{"formula": "NbXeF7", "sg": "P21/c", "xc": "r2SCAN+rVV10", "electron self-trapping energy [eV]": 2.17, "depth of the self-trapped electron's level [eV]": 3.78}